Calculations on an O atom (in AlClHO; bonded to H and Al; accepting an H bond from O) of the adsorbed product of the step O-AlMeCl* + H2O → O-AlCl(OH)* + CH4 (earlier: AlMe2Cl monomer binds at O-H and loses Me as CH4) on hydroxyl-terminated hexagonal La₂O₃(0001) with a surface OH density of 10.0 nm⁻² (adsorbate coverage of 0.83 per nm²) with r2SCAN on r2SCAN+rVV10 geometries (remark: one of several forms of this termination; the surface is metastable, as it has a lower form; the product may have lower forms; a little less sure, as it converged slowly) yield a Bader charge of O (with the core hole, counting its charge) of -0.84 e and an adsorbate's gain of Bader electrons with the core hole (which overstates the charge transfer) of 0.12.

Calculations on an O atom (in C2CoO2; bonded to C; one of 2 alike) of the adsorbed product of the step O-H* + CoCp(CO)2 → O-Co(CO)2* + CpH on hydroxylated α-Al₂O₃(0001) surface with 15.3 bridging OH groups per nm² (adsorbate coverage of 0.73 per nm²) with r2SCAN on r2SCAN+rVV10 geometries (remark: the product may have lower forms; less sure, as electrons probably drifted into a level that the hole pulls down) yield a Bader charge of O (with the core hole, counting its charge) of -0.67 e and an adsorbate's gain of Bader electrons with the core hole (which overstates the charge transfer) of 0.34.

Calculations on a complex of the copper interstitial and a silicon-for-hafnium substitution in monoclinic HfO₂ in P2₁/c, monoclinic (charge state -1) with r²SCAN yield a Bader charge of O (mean over 2 atoms 2.3 Å from the defect's centre, the lower in value of 2 sorts there) of -1.48 e, a Bader charge of O (one atom 2.3 Å from the defect's centre, the higher in value of 2 sorts there) of -1.30 e, a Bader charge of O (mean over 2 atoms 2.4 Å from the defect's centre) of -1.30 e, a Bader charge of O (one atom 2.5 Å from the defect's centre, the lower in value of 2 sorts there) of -1.49 e, a Bader charge of O (one atom 2.5 Å from the defect's centre, the higher in value of 2 sorts there) of -1.30 e and a Bader charge of O (one atom 3.1 Å from the defect's centre) of -1.30 e.

With r²SCAN, we obtain for Sc on Zr's site next to interstitial H in monoclinic ZrO2 in P21/c (charge 0) a Bader charge of O (one atom 1.3 Å from the defect's centre) of -1.36 e, a Bader charge of O (one atom 1.6 Å from the defect's centre) of -1.32 e, a Bader charge of O (one atom 2.2 Å from the defect's centre) of -1.30 e, a Bader charge of O (one atom 2.5 Å from the defect's centre) of -1.35 e, a Bader charge of O (one atom 2.8 Å from the defect's centre) of -1.35 e and a Bader charge of Zr (one atom 2.9 Å from the defect's centre) of 2.65 e.

With r2SCAN on r2SCAN+rVV10 geometries, we obtain for an O atom (in C10H10LaO3; bonded to O and C; one of 2 alike) of the adsorbed product of the step O-La(C5H5)2* + O3 → O-La(C5H5)(C5H5O3)* (earlier: LaCp3 binds at O-H and loses Cp as CpH) on α-cristobalite SiO2(101) with 4.9 single silanols per nm² (coverage 0.61 per nm²) (remark: the product may have lower forms) a Bader charge of O (ground state) of -0.52 e and a range of the initial-state O 1s shifts over the like atoms (highest less lowest) of 0.25 eV.

With r²SCAN, we obtain for Li on Ga's site next to interstitial H in β-Ga2O3 in C2/m (charge -1, on the Ga site with 4 O at 1.84 to 1.87 Å, atom: O with 2 Ga at 1.78 to 1.84 Å and 1 Li at 1.82 Å, 1.8 Å from the defect) a Bader charge of O (ground state) of -1.32 e and a change in the Bader charge of O (from the perfect crystal) of -0.02 e.